| Formula | System | Theory | Remark | Thermochemical threshold at 0 K [eV] |
|---|---|---|---|---|
| the gas-phase ion-pair formation e⁻ + ZnEt(OSiH3) → Zn(OSiH3)⁻ + C2H5⁺ + e⁻ | - | ωB97M-V//ωB97X-D3(BJ) | not checked against measurements | 8.90 |
| gas-phase dissociative electron attachment e⁻ + InMe(nPr) → InMe + nPr⁻ | - | ωB97M-V//ωB97X-D3(BJ) | not checked against measurements | 1.00 |
| gas-phase dissociative ionization e⁻ + ZnCp → Zn⁺ + Cp + 2 e⁻ | - | PBE0-D3(BJ)//ωB97X-D3(BJ) | not checked against measurements | 10.01 |
| gas-phase dissociative ionization e⁻ + BMe2(OAc) → BMe2 + OAc⁺ (rearranged) + 2 e⁻ | - | PBE0-D3(BJ)//ωB97X-D3(BJ) | not checked against measurements | 13.36 |
| the gas-phase dissociative ionization e⁻ + EtSH → CH3CHSH⁺ + H + 2 e⁻ | parent molecule: ethanethiol | r²SCAN-D4//ωB97X-D3(BJ) | not checked against measurements | 10.72 |
| gas-phase ion-pair formation e⁻ + BuPO3H2 → nBu⁺ (rearranged) + PO(OH)2⁻ + e⁻ | parent molecule: butylphosphonic acid | B2GP-PLYP-D3(BJ)//ωB97X-D3(BJ) | not checked against measurements | 8.56 |
| electron-attachment-induced fragmentation of vapor-phase Si2HCl5 into SiCl3SiHCl⁻ and neutral Cl | parent molecule: pentachlorodisilane | CCSD(T)//ωB97X-D3(BJ) | not checked against measurements | 1.70 |
| gas-phase dissociative electron attachment e⁻ + GaMe2(O2CH) → GaMe(O2CH)⁻ + CH3 | - | CCSD(T)//ωB97X-D3(BJ) | not checked against measurements | 1.73 |